DFT results

An In atom (bonded to 5 O; 3.31 Å from the defect) at an O vacancy (charge +2; the missing O was bonded to 2 In and 2 Zn; nearest metals Zn at 2.1 Å, In at 2.2 Å, In at 2.3 Å, Zn at 2.4 Å and Zn at 3.2 Å) in amorphous In-Ga-Zn oxide (In:Ga:Zn = 5:1:6) was studied in HSE06 on r²SCAN geometries (remark: such values missed their lab check, which had only other elements; a learned potential made the glass), where its ¹¹⁵In quadrupole coupling C_Q (eQV_zz/h) equals -104 MHz.
An O atom (neighbours In at 2.08 Å (which has 5 O), In at 2.14 Å (5 O), In at 2.20 Å (6 O), Zn at 2.28 Å (5 O); 3.66 Å from the defect) at an O vacancy holding two H (charge 0; as two H on metals; the missing O was bonded to 3 In; nearest metals In at 1.8 Å, In at 2.2 Å, In at 2.3 Å, In at 3.1 Å and In at 3.3 Å) in amorphous indium zinc oxide with an atomic In:Zn ratio of 5:1 was studied in r²SCAN (remark: not checked against measurements; a learned potential made the glass; includes a lasting rearrangement of the glass; with the core hole its sign may differ), where its initial-state O 1s core-level binding energy shift relative to the O average in the defect-free film equals -0.22 eV and its ΔEB(O 1s, initial state) with respect to the same site in the defect-free cell equals -0.43 eV.
The reaction ZrI3* + F* + SiI4(g) → ZrI4* + SiFI3(g) at the added Zr atom (originally bonded to 6 F) on β-ZrF4(100) with one added ZrF4 unit (surface area of 1.54 nm² per cell) was studied in RPBE//r²SCAN+rVV10 (remark: not checked against measurements), where its energy change on ligand uptake equals 0.19 eV.
Within PBEsol, Zn0.67Mg0.33O:Sn with compensating cation vacancies, layered hexagonal with the layers fixed flat, cation-site fractions 4.17% Sn and 4.17% vacant (σ = 0, single SQS configuration, Zn28Mg16Sn2O48) (remark: not checked against measurements) is found to have a total energy difference with respect to the wurtzite phase of 19.7 meV per formula unit.
The band of the rock of CH3 bonded to Mo (the higher in wavenumber of 2 such; one mode per cell) at the reacting site after the step O-MoCl4* + AlMe3 → O-MoMeCl3* + AlMe2Cl (earlier: MoCl5 binds at O-H and loses Cl as HCl) on α-cristobalite SiO2(101) with 4.9 single silanols per nm² (1.6 nm² cell) was studied in r²SCAN+rVV10 (remark: not checked against measurements; the product may have lower forms), where its IR intensity per cell with the field normal to the surface equals 0.1 km/mol.
Within r²SCAN, a Ga atom (bonded to 4 O; 3.84 Å from the defect) at an O vacancy holding one H (charge -1; as H on metal; the missing O was bonded to 2 Ga and 1 Zn; nearest metals Ga at 1.4 Å, Ga at 1.6 Å, Zn at 1.7 Å, Zn at 3.2 Å and Zn at 3.3 Å) in amorphous Ga-Zn oxide (Ga:Zn = 1:5) (remark: such values missed their lab check; a learned potential made the glass; it may ionize in a larger cell; metals trap two of the electrons, and in HSE06 such forms are almost never as stable as charge +1) is found to have a ⁷¹Ga quadrupole coupling constant (C_Q) of -22.5 MHz and a quadrupolar asymmetry of 0.49.
Within r²SCAN on HSE06 geometries, Al on Ga's site next to interstitial F in wurtzite GaN in P63mc (charge 0, spin 1/2, about Cs symmetry, nucleus: N with 4 Ga at 1.92 to 1.96 Å, 2.79 Å from the atom with the most spin, mean of 2 alike) (remark: this charge is never the stable one) is found to have a ¹⁴N nuclear quadrupole coupling constant of -0.54 MHz and a Voronoi spin population of the atom of 0.017 electrons.
Within harmonic transition-state theory on RPBE//rev-vdW-DF2, the loss of one O atom from adsorbed HCO to the Mo(110) surface, leaving CH* and O*, at an oxygen precoverage of 10.7 atoms per nm² (in-plane cell area 1.12 nm²) (remark: the layer has a lower arrangement that the search missed) is found to have a log10 of the rate constant of the forward reaction in s⁻¹ at 200 °C of 6.2, a log10 of the rate constant of the forward reaction in s⁻¹ at 300 °C of 7.3, a log10 of the rate constant of the forward reaction in s⁻¹ at 400 °C of 8.1 and a log10 kb (s⁻¹ per site, unit coverages) at 300 °C of -3.8.
Within r²SCAN+rVV10, ZrCp(NMe2)3 adsorbed on Si(111), with one Cl on each top Si atom (coverage 0.87 per nm², intact) (remark: the gap nearly closes, so it's sensitive to the cell and method) is found to have a shortest nonbonded H···Cl distance between adsorbate H and surface Cl of 2.82 Å, a maximum change in Zr–C bond length upon adsorption of -0.071 Å, a maximum change in Zr–N bond length upon adsorption of 0.014 Å and a maximum change in C–N bond length upon adsorption of 0.010 Å.
Within r²SCAN with semicore states, an O atom (bonded to 2 In and 1 Ga at 1.79 to 2.17 Å) (the lower in coupling of 2 such) in amorphous indium gallium oxide with an atomic In:Ga ratio of 1:2 (quenched sample no. 3, free of defects) (remark: such values missed their lab check; a learned potential made the glass) is found to have a ¹⁷O quadrupolar coupling constant C_Q of -3.69 MHz.
Within r²SCAN+rVV10, the etch step *GaBr + HBr(g) → *GaBr-Br + H (on 1 As), where Br is shared with Ga (HBr splitting its H-Br bond; once the site has reacted with 1 HBr) on bare (110) surface of GaAs (simulation cell of 1.35 nm²) (remark: the molecule first splits at other atoms; the saddle covers only a later part of the step) is found to have a zero-point correction to the activation barrier (from the start of the path) of 0.00 eV and a ZPE(TS) − ZPE(separated reactants) of 0.06 eV.
the bond-breaking step that turns adsorbed CHCCHCHCHC into adsorbed CCHCHCHCC plus hydrogen adatom on Al/Ru-terminated RuAl(110) was studied in r²SCAN+rVV10//rev-vdW-DF2 (remark: not checked against measurements; the slab's lower magnetic state isn't used), where its energy of reaction with all species adsorbed separately equals 0.22 eV.
Within HSE06 on r²SCAN geometries, an In atom (neighbours O at 2.09, 2.14, 2.18, 2.23 and 2.24 Å; nearest metal Zn at 2.96 Å; 5.12 Å from the defect) at an O vacancy with one H 3.5 Å away (charge 0; as H on metal; the missing O was bonded to 1 Ga and 3 Zn; the metals nearest to the vacant site are Zn at 1.6 Å, Zn at 2.0 Å, Zn at 2.0 Å, Zn at 2.2 Å and Zn at 3.2 Å) in amorphous oxide with a metal composition of In:Ga:Zn = 2:1:3 (remark: not checked against measurements; a learned potential made the glass; this method's Ga and In couplings were 30 to 70% too small in two measured radicals; the isotropic part lacks core polarization; this form is never the stable one in HSE06) is found to have an a_iso(¹¹⁵In) of 92.0 MHz, a ¹¹⁵In HFCC (smallest-magnitude principal component) of 90.0 MHz, a ¹¹⁵In hyperfine interaction along the principal axis of second-strongest coupling of 90.0 MHz and a ¹¹⁵In A-tensor principal value (largest by absolute value) of 95.0 MHz.
Within HSE06, a Zn(Ga)-F(O) pair in beta-Ga2O3 in C2/m, no. 12 (lowest-energy structure taken separately for each charge) (remark: not checked against measurements) is found to have an Ω_rel at q = 0 of 3.1 Å³, a slope of the defect formation energy versus biaxial strain in the (001) plane (tensile positive) for charge state 0 of -48 meV/% and a dE_f/dε (uniaxial stress ∥ [100], tensile ε > 0, q = 0) of 0 meV/%.
Within r²SCAN, a H(i)-Ti(Si) pair in 4H-SiC (at the k site of the Si sublattice, magnetization 1 μB (charge state 0) and 0 μB (charge state -1), metastable geometry in charge state 0) (remark: one charge is never the lowest (negative U); such energies were too low in their lab check) is found to have a vertical PL energy, conduction band electron captured by the defect at q = 0 of 1.77 eV, a vertical excitation energy from the defect level to the CBM, initial charge state -1 of 2.45 eV, a vertical emission energy for radiative hole capture at charge state -1 of 0.16 eV and a vertical optical transition energy for hole ionization at q = 0 of 0.84 eV.
A Ga atom (neighbours O at 1.86, 1.86 and 1.88 Å; nearest metal Ga at 2.82 Å; 1.63 Å from the defect) with the most spin in its sphere at an O vacancy with one H 2.3 Å away (charge 0; as H on metal; the missing O was bonded to 2 Ga and 1 Zn; the metals nearest to the vacant site are Ga at 1.6 Å, Zn at 2.6 Å, Ga at 2.9 Å, Zn at 3.4 Å and Ga at 3.4 Å) in amorphous oxide with a metal composition of In:Ga:Zn = 2:3:1 was studied in r²SCAN (remark: a learned potential made the glass; this form is never the stable one in HSE06), where its s-projected atomic spin population (PAW sphere) equals 0.173 electrons, its p spin population ρp inside the atom's PAW sphere equals 0.135 electrons and its net spin of d character in the atom's projector augmented-wave sphere equals -0.001 electrons.